Calculated properties

1. ReB2-type RuB2 (P63/mmc): optB88-vdW density of electronic states g(E) within roughly 0.2 eV on either side of the Fermi level 0.388 states/eV per atom
2. AuMo2C (R-3m): r2SCAN+SOC density of electronic states g(E) within roughly 0.2 eV on either side of the Fermi level 0.601 states/eV per atom, average band velocity magnitude at EF 4.148 10⁵ m/s